1. La3Th [P6_3/mmc]: r2SCAN+rVV10 enthalpy of formation 0.08 eV per atom
2. KNaHg2F6 [R3]: r2SCAN+rVV10 average volume per atom 16.0 Å³/atom
3. CsAsI4 [Cmcm]: GGA-PBE density 4.08 g/cc, decomposition energy ΔE_d (compound minus competing phases) 44 meV per atom, atomisation energy per atom 2.14 eV per atom
4. Ba2HgTeF4 [P3m1]: rev-vdW-DF2 net magnetic moment μ 0.00 μB/atom
5. SiCl4 [I4_1/amd]: r2SCAN+rVV10 net magnetic moment μ 0.00 μB/atom
6. LuCu2Se2I [R-3m]: HSE net magnetic moment μ 0.00 μB/atom
7. TiO [Pm-3m]: r²SCAN maximum on-site magnetic moment 0.22 μB, saturation magnetisation μ_0M_s 0.21 T, abs((N_↑ − N_↓)/(N_↑ + N_↓)) at E_F 14 %, energy gain of the FM state over the most stable alternative spin configuration 7 meV per magnetic atom
8. calcium-intercalated graphite (CaC6): PBEsol, at 300 K with vibrations V(300 K) from PBEsol including phonons 10.39 Å³/atom
9. Ti2H [Pn-3m]: r²SCAN intrinsic resistivity at 300 K 40.2 uOhm cm
10. NaBaAlH6 [F-43m]: r²SCAN r2SCAN high-frequency relative permittivity 3.63
11. BaCaTi2O6 [R3]: r²SCAN static k value 59.3
12. LaMgGeH [P-6m2]: HSE calculated E_g 0.86 eV